Nb4ZnSi (#124), (201) surface plane by r2SCAN -> surface energy γ 2.51 J m⁻²
SrRh2Sb2 (#129) by r2SCAN+rVV10 -> crystal density 8.17 g/cm^3, formation energy ΔE_cp relative to the most competing phases -16 meV/atom, cohesion energy 4.62 eV atom⁻¹, DOS at E_F 0.49 per eV per atom
emplectite (BiCuS2) by r2SCAN+rVV10 -> bulk elastic modulus 61 GPa
CaTi(BO3)2 (R-3), neutral O vacancy, O-rich by HSE06 -> defect formation energy 6.30 eV
Ge5Te6 (#166) by r2SCAN+rVV10 -> average energy of a set of vacancies 0.65 eV
Ca2Mg(CO3)3 (#165) by r2SCAN+rVV10 -> crystal density 2.86 g/cm^3, formation energy ΔE_cp relative to the most competing phases 3 meV/atom, cohesion energy 6.07 eV atom⁻¹
SLAO (#107) by HSE06 -> computed lowest direct bandgap 4.77 eV, computed fundamental gap including spin–orbit effects 4.53 eV
Fe2Co3Ge (#164) by RPBE (remark: on (0001)) -> double-layer capacitance (RPBE) 19.2 μF/cm², potential of zero charge (RPBE) -0.47 V